Calculated properties

[ωB97X-D3(BJ)] post-reaction complex of the ligand exchange PtH₂F₄ + BH₃ → PtH₃F₃ + BH₂F in the gas phase, singlet: interatomic distance R(Pt-F) for the bond cleaved during the reaction = 2.12 angstrom, bond order (Mayer) of the Pt–F bond broken on going from reactants to products = 0.24, interatomic distance R(B-H) for the bond cleaved during the reaction = 2.09 angstrom, bond order (Mayer) of the B–H bond broken on going from reactants to products = 0.12, r_Pt–H (bond formed during the reaction) = 1.55 angstrom, Mayer bond order of the new Pt–H bond made by the reaction = 0.80
[optB88-vdW//rev-vdW-DF2] the reaction SiH3N(CH3)2* → N(CH3)2* + SiH3* on Si-terminated NiSi2(111) precovered with 3.5 N(CH3)2 per nm², 1.15 nm² cell (remark: the same calculation in rev-vdW-DF2 missed its lab check on clean surfaces' barriers; the layer rearranges into a higher form than its reference, and a lower one may exist): barrier height from the adsorbed reactant to the transition state = 1.56 eV, ETS − E(gas-phase reactant) = 0.92 eV